With DFT-HSE06, we obtain for a Ga dangling bond (backed by two As and one O) with Ge in place of the Ga near the interface of Al2O3 on cation-terminated In0.5Ga0.5As(001) (0.3 Å into the In0.5Ga0.5As from interface 2, the lower cation-terminated (001) face of In0.5Ga0.5As against Al2O3) (remark: one site in one model; the defect moves or rebonds away from this site; this method missed its lab check) a defect transition level (+2/+1) above EV of In0.5Ga0.5As of 0.11 eV and a defect transition level (+1/0) above EV of In0.5Ga0.5As of 0.12 eV.